rev-vdW-DF2 gives the reaction MoH2Cp2* → MoHCp2* + H* on Mo(110) precovered with 6.8 O per nm² (1.75 nm² cell) a length of the breaking Mo-H bond in the transition state of 2.52 Å, an imaginary frequency of the transition state (magnitude, rigid slab) of 234 cm⁻¹ and a Q_ads^TS (Bader, net) of -1.11 e. rev-vdW-DF2 predicts that the reaction MoH2(Cp)* → MoH(Cp)* + H* on Si-terminated tetragonal MoSi2(112) has a length of the breaking Mo-H bond in the transition state of 2.21 Å, an imaginary frequency of the transition state (magnitude, rigid slab) of 363 cm⁻¹ and a Q_ads^TS (Bader, net) of -0.26 e.